Crystal, Space group, Method, ρ [g/cm^3], Decomposition energy ΔEd (compound minus competing phases) [meV per atom], Cohesive energy Ec [eV/atom], Total DOS at the Fermi energy [per eV per atom]
TlSr2NiO5, P4/mmm, r2SCAN meta-GGA, 7.16, 45, 4.62, 0.31